Formula & Symmetry & Case & Theory & Remark & Orientationally averaged effective hole mass (harmonic average) [mₑ] \\
\hline
GeSi$_5$ & P-3m1, no. 164 & -2% [0001] uniaxial strain & DFT (LDA) & doubtful: the gap is so narrow that the bands may be inverted & 0.203 \\
I6 In2 La1 Na1 & R3, no. 146 & - & LDA+U & - & 1.100 \\
1T-hafnium diselenide & - & +1.5% [0001] uniaxial strain & GLLB-SC & - & 0.297 \\
CsAuSe$_2$ & P4/mbm, no. 127 & - & DFT (r2SCAN) & - & 1.105 \\
Ag3NO3Se & R3c & +1.5% uniaxial strain along [1-100] & DFT (r2SCAN) & doubtful & 1.503 \\
SbIn$_3$S$_6$ & P2$_1$/m, no. 11 & - & DFT (r2SCAN) & - & 2.766 \\
NaGaSe$_2$ & Ibam, no. 72 & at the lattice parameters of AgGaSe$_2$ & r2SCAN+D3(BJ) & - & 0.569 \\
VPO5 & P42/mbc & +2% uniaxial strain along [001], other dimensions held & r2SCAN+D3(BJ) & - & 4.381 \\